We ran DFT (LDA) on tetragonal Zr4InGe (P4/mcc, no. 124) (remark: doubtful: it includes the strain energy of another functional's geometry) and found that its formation energy is -0.50 eV per atom.

We ran DFT-r2SCAN on a neutral vacant Rh site (Va_Rh) (site 3 of 3) in orthorhombic WIrRh2 (Amm2, no. 38) (pure-element reservoirs, 32-atom supercell) and found that its formation energy is 2.27 eV.